Calculated properties

| Formula | Case | Method | Remark | Initial-state O 1s binding-energy shift (relative to its element's mean in the defect-free film) [eV] | Initial-state O 1s binding-energy shift (relative to the same atom without the defect) [eV] |
|---|---|---|---|---|---|
| amorphous InGaZnO4 | O atom (bonded to 3 Ga and 1 Zn; 3.10 Å from the defect) at an O vacancy holding two H (charge 0; as two H on metals; the missing O was bonded to 2 In, 1 Ga and 1 Zn; nearest metals Ga at 2.1 Å, In at 2.2 Å, Zn at 2.3 Å, In at 2.5 Å and Zn at 3.2 Å) | r2SCAN | not checked against measurements; a learned potential made the glass; with the core hole its sign may differ | 0.26 | 0.05 |